{"compound": "monoclinic Mg6Sn10IrSbO30", "space_group": "Cm", "method": "HSE06", "energy of formation [eV per atom]": -1.8}
{"compound": "tetragonal Ti2Si2Se", "space_group": "P4/nmm", "method": "r2SCAN", "remark": "the magnetic order is undecided", "largest atomic moment [μB]": 0.32, "magnetisation [T]": 0.00, "size of the spin polarisation at Fermi level [%]": 0.00, "lead of parallel spins over the best other order [meV per magnetic atom]": -4}
{"compound": "trigonal Mn3Ru6Sn2Sb", "space_group": "P-3m1", "method": "r2SCAN", "volume [Å³ per atom]": 15}
{"compound": "triclinic SrMo3S4", "space_group": "P-1", "method": "r2SCAN+rVV10", "energy of formation [eV per atom]": -1.1}